SevenNet-l3i5 (machine-learned potential) gives LaSc2BO6 in R32, rhombohedral a ΔEf of -2.99 eV/atom. PBE gives Co2ReGa in Fm-3m, cubic a DOS near EF (about ±0.2 eV) of 0.965 states/eV per atom, a Fermi-surface average of vF of 1.805 10⁵ m/s, a near-EF spin polarization of -5.66 % and a maximum local spin moment of 1.210 μB. PBE gives WMn3Co4P4 in Pm, monoclinic (biaxially strained by +1.5% in the (100) plane) a DOS near EF (about ±0.4 eV) of 0.589 states/eV per atom, a near-EF spin polarization of -12.70 %, a maximum local spin moment of 2.970 μB, an E_strain of 5.476 meV per atom and a mean in-plane stress σ∥ (positive = tensile) of 5.109 GPa. r2SCAN predicts that ThSbTe in P4/nmm, tetragonal (biaxially strained by +2% in the (100) plane) has a volume per atom of 30.9 Å3/atom. Experimentally, HgS (P3221) has a band gap of 2.1 eV (cinnabar (alpha), direct). HSE06@PBE gives cinnabar (HgS) a computed energy gap of 1.91 eV. r2SCAN gives TaNbC in P3m1, trigonal (biaxially strained by +3% in the (10-10) plane) a computed energy gap of 0.00 eV. WC gives GeSnSTe in P4/mmm, tetragonal (at p = 4 GPa) a computed energy gap of 0.00 eV. PBE+D3(BJ) gives rutile MgF2 in P42/mnm, tetragonal (under biaxial strain of +1% in the (001) plane, other dimensions fixed) an E_strain of 0.899 meV per atom and a mean in-plane stress σ∥ (positive = tensile) of 2.119 GPa. HSE06 predicts that CdSn5Se6 in Cmm2, orthorhombic has a computed energy gap of 0.00 eV. PBE gives a 2D sheet of Nb2CO2 a DOS near EF (about ±0.2 eV) of 0.205 states/eV per atom. r2SCAN gives TlScF4 in P4/mmm, tetragonal a ΔEf of -3.45 eV/atom. SevenNet-0 (machine-learned potential) gives InGa2AlO6 in R3, rhombohedral (remark: without LO-TO splitting) a highest Γ-point phonon frequency of 645 cm^-1.